Calculated properties

compound; system; method; bond distance of the new Co-Si bond in the product state [angstrom]
H-passivated Si(100)-(2×1), each dimer atom bonded to one H; "reaction Si-H* + Co(iPr-amd)2 → Si-Co(iPr-amd)* + HiPr-amd (ligand exchange on a hydrogen-ended surface; iPr-amd = N,N'-diisopropylacetamidinato), 1.18 nm² surface cell"; r2SCAN+rVV10; 2.33